When a (010)-oriented surface of monoclinic HfTiO₄ (hafnium titanate) (space group Pc, No. 7) (10.5 Å thin film) is calculated with SevenNet-l3i5 (machine-learned potential) (remark: doubtful), the surface formation energy is 0.83 J m-2.
We ran DFT (r2SCAN) on the (11-20) hexagonal Cu₂ScN₂I surface (space group P-6m2, No. 187) (9.7 Å thin film) and found that its surface formation energy is 0.42 J m-2.
We ran SevenNet-l3i5 (machine-learned potential) on the (100) orthorhombic RuTiO₄ surface (space group Cmmm, No. 65) (9.7 Å thin film) and found that its surface formation energy is 1.05 J m-2.
We ran DFT (LDA) on the (110) Heusler Ga₂IrLi surface (10.6 Å thin film) (remark: doubtful: it includes the strain energy of another functional's geometry) and found that its surface formation energy is 1.24 J m-2.
When the (100) orthorhombic Ga₄InP₅ surface (space group Imm2, No. 44) (5.9 Å thin film) is calculated with PET-OMAD-S (machine-learned potential), the surface formation energy is 0.86 J m-2.
When the (11-20) surface of InAlSbBi (space group R3m) (4.6 Å film) is calculated with SevenNet-0 (machine-learned potential), the surface formation energy is 0.31 J m-2.
We ran DFT-PBE on the (100) tetragonal Ti₂CaSrO₆ surface (space group I-42m, No. 121) (10.8 Å thin film) (remark: doubtful: it includes the strain energy of another functional's geometry) and found that its surface formation energy is 0.87 J m-2.
When the (010) monoclinic BaSeS surface (space group Cc, No. 9) (9.6 Å thin film) is calculated with PBE+D3 (remark: doubtful: it includes the strain energy of another functional's geometry), the surface formation energy is 0.64 J m-2.
When the (001) surface of LiCoAs (space group P4/nmm) (12.3 Å film) is calculated with MACE-MPA-0 (machine-learned potential), the surface formation energy is 0.39 J m-2.
When the (001) monoclinic Al₄Ni₃ surface (space group C2/m, No. 12) (18.6 Å thin film) is calculated with DFT (LDA) (remark: doubtful: it includes the strain energy of another functional's geometry), the surface formation energy is 2.42 J m-2.
We ran optB88-vdW on the (010) monoclinic TiZrSi₄ surface (space group P2₁/m, No. 11) (5.4 Å thin film) (remark: doubtful: it includes the strain energy of another functional's geometry) and found that its surface formation energy is 1.76 J m-2.
When the (010) orthorhombic MoTa surface (space group Cmmm, No. 65) (9.3 Å thin film) is calculated with DFT-PBE, the surface formation energy is 2.51 J m-2.
We ran DFT (LDA) on the (11-20) rhombohedral Al₂PAs surface (space group R3m, No. 160) (4.0 Å thin film) (remark: doubtful: it includes the strain energy of another functional's geometry) and found that its surface formation energy is 0.79 J m-2.
When a (0001)-oriented surface of quartz (silica) (space group P3₂21, No. 154) (9.1 Å thin film) is calculated with DFT-PBEsol, the surface formation energy is 2.38 J m-2. In the lab, SiO2 (quartz, P3121) shows a mean surface energy of 0.78 J/m² (powder).
When the (001) monoclinic Co₂Ru surface (space group C2/m, No. 12) (11.4 Å thin film) is calculated with DFT-PBEsol, the surface formation energy is 3.76 J m-2.
When the (110) B2 SiRu surface (6.2 Å thin film) is calculated with RPBE (remark: doubtful: it includes the strain energy of another functional's geometry), the surface formation energy is 1.40 J m-2.
When the (0001) C40 vanadium disilicide surface (space group P6₄22, No. 181) (10.6 Å thin film) is calculated with MACE-MPA-0 (machine-learned potential), the surface formation energy is 1.94 J m-2.
We ran PET-MAD-S 1.6 (machine-learned potential) on the (11-20) surface of NbSbF (space group R3m) (4.6 Å film) and found that its surface formation energy is 0.62 J m-2.
We ran DFT-PBE on a (010)-oriented surface of orthorhombic InSb (indium antimonide) (space group Pmmn, No. 59) (15.2 Å thin film) and found that its surface formation energy is 0.25 J m-2.
We ran SCAN on the (110) rock salt yttrium nitride surface (space group Fm-3m, No. 225) (6.9 Å thin film) (remark: doubtful: it includes the strain energy of another functional's geometry) and found that its surface formation energy is 2.23 J m-2.
When a (100)-oriented surface of anatase (titanium dioxide) (5.7 Å thin film) is calculated with Buckingham (force field), the surface formation energy is 1.64 J m-2. When TiO2 (anatase, I41/amd) is measured, the mean surface energy is 0.7 J/m².
We ran DFT-PBEsol on the (101) tetragonal ZnIr₂B₂ surface (space group I4/mmm, No. 139) (11.5 Å thin film) and found that its surface formation energy is 2.57 J m-2.
We ran WC on the (110) tetragonal CoRuSi₂ surface (space group P4/mmm, No. 123) (4.1 Å thin film) (remark: doubtful: it includes the strain energy of another functional's geometry) and found that its surface formation energy is 1.67 J m-2.
When the (100) tetragonal WHfO₄ surface (space group I-4m2, No. 119) (8.1 Å thin film) is calculated with MACE-MPA-0 (machine-learned potential), the surface formation energy is 0.82 J m-2.